{"formula": "HfZr2SSe5", "sg": "P3m1", "case": "substitutional As impurity at the Se site (site 3 of 5), on 1 of 20 sublattice sites", "xc": "HSE06+D3(BJ)", "computed HOMO-LUMO gap [eV]": 0.000}
{"formula": "RbGaBiH", "sg": "P3m1", "xc": "r²SCAN", "computed HOMO-LUMO gap [eV]": 0.080}
{"formula": "SnBiSe", "sg": "P3m1", "case": "substitutional In impurity at the Bi site (next to 3 Bi and 3 Se), on 1 of 8 sublattice sites", "xc": "HSE", "computed HOMO-LUMO gap [eV]": 0.000}
{"formula": "alpha2-Ti3Al", "case": "substitutional Ir impurity at the Al site, on 1 of 6 sublattice sites", "xc": "HSE", "computed HOMO-LUMO gap [eV]": 0.000}
{"formula": "Mn3O4", "sg": "I4_1/a", "case": "neutral O vacancy, 28 atoms per supercell", "xc": "LDA+U", "computed HOMO-LUMO gap [eV]": 0.103}
{"formula": "Ga4AsSb3", "sg": "Cm", "case": "neutral Ga vacancy (site 3 of 6), 32 atoms per supercell", "xc": "LDA", "computed HOMO-LUMO gap [eV]": 0.000}
{"formula": "In3Ga5P2Sb6", "sg": "Pmm2", "case": "neutral P vacancy (next to 4 Ga), 32 atoms per supercell", "xc": "HSE", "computed HOMO-LUMO gap [eV]": 0.000}
{"formula": "Sn5Ge7Si4", "sg": "P3m1", "case": "substitutional Al impurity at the Sn site (next to 3 Si and 1 Sn), on 1 of 15 sublattice sites", "xc": "MS-B86bl", "computed HOMO-LUMO gap [eV]": 0.000}
{"formula": "LaRhC2", "sg": "P4_1", "case": "substitutional Pd impurity at the Rh site, on 1 of 8 sublattice sites", "xc": "optB86b-vdW", "computed HOMO-LUMO gap [eV]": 0.000}
{"formula": "CuCo2As2O8", "sg": "P-1", "xc": "GGA-PBEsol", "computed HOMO-LUMO gap [eV]": 0.000}
{"formula": "HfPdSi", "sg": "Pnma", "case": "substitutional Zr impurity at the Hf site, on 1 of 16 sublattice sites", "xc": "HSE", "computed HOMO-LUMO gap [eV]": 0.000}
{"formula": "CaCo2P2", "sg": "P3221", "case": "Cu substituting for Co (site 2 of 2), 1 in 12", "xc": "HISS", "computed HOMO-LUMO gap [eV]": 0.037}
{"formula": "epsilon-FeSi", "sg": "P213", "case": "Sn substituting for Fe, 12.5% Sn", "xc": "r2SCANh", "computed HOMO-LUMO gap [eV]": 0.000, "total spin moment ms of the cell [μB]": 2, "max. atomic spin moment ms [μB]": 0.571}
{"formula": "InGaAlSb3", "sg": "P3m1", "case": "Si substituting for Al (site 2 of 2), 25% Si", "xc": "LDA", "computed HOMO-LUMO gap [eV]": 0.000}
{"formula": "RuAl2", "sg": "Fddd", "xc": "optB88-vdW", "computed HOMO-LUMO gap [eV]": 0.129}
{"formula": "SiC2N4", "sg": "Pn-3m", "case": "substitutional W impurity at the Si site, on 1 of 8 sublattice sites", "xc": "sX-LDA", "computed HOMO-LUMO gap [eV]": 1.976, "total spin moment ms of the cell [μB]": 2, "max. atomic spin moment ms [μB]": 1.300}
{"formula": "cubic BAs", "sg": "F-43m", "case": "Ni substituting for B, 1 in 27", "xc": "GGA-PBEsol", "computed HOMO-LUMO gap [eV]": 0.000}
{"formula": "Mn2CoAl", "sg": "F-43m", "case": "substitutional Cd impurity at the Mn site (next to 4 Co and 4 Mn), on 1 of 16 sublattice sites", "xc": "r2SCANh", "computed HOMO-LUMO gap [eV]": 0.000}
{"formula": "InAl3Te4", "sg": "P6_3mc", "case": "substitutional Si impurity at the Al site (site 2 of 3), on 1 of 18 sublattice sites", "xc": "PBE0-1/3", "computed HOMO-LUMO gap [eV]": 0.000}
{"formula": "MgCdTe2", "sg": "Pmm2", "case": "substitutional Bi impurity at the Te site (site 6 of 6), 8.33% Bi doping", "xc": "r²SCAN", "computed HOMO-LUMO gap [eV]": 0.000}
{"formula": "HfTiS2Se2", "case": "substitutional Ta impurity at the Hf site in a sheet, on 1 of 6 sublattice sites", "xc": "GGA-PBEsol", "computed HOMO-LUMO gap [eV]": 0.000}
{"formula": "InGaSb2", "sg": "P3m1", "case": "substitutional Pb impurity at the In site, on 1 of 9 sublattice sites", "xc": "GGA-PBEsol", "computed HOMO-LUMO gap [eV]": 0.000}
{"formula": "wolframite-type NiMoO4", "sg": "P2/c", "case": "Re substituting for Mo, 1 in 4", "xc": "GGA-PBEsol", "remark": "not the ground state", "computed HOMO-LUMO gap [eV]": 0.000}
{"formula": "SnWMoS6", "case": "neutral S vacancy (next to 1 Mo and 2 Sn) in a sheet, 27-atom cell", "xc": "LAK", "remark": "doubtful: the moment doesn't fit the electron count, so bands are partly filled on this k-mesh", "computed HOMO-LUMO gap [eV]": 0.000}